Computed values

[RPBE ΔSCF on r2SCAN+rVV10 geometries] clean RuAl(110), surface Ru atom (bonded to H, 6 Al and 4 Ru, and to Si of the adsorbate; 0.1 Å above the adsorbate-free surface's top heavy atom; one of 2 alike) beside reacted SiH3(NEt2) (split into C4H11NSi (on Al and Ru) and 2 × H (on Ru)), areal coverage of 1.00 per square nanometer (remark: its lab check passed, but had no case like this; other products may be lower): Ru 3d5/2 CLS relative to the substrate component = 0.27 eV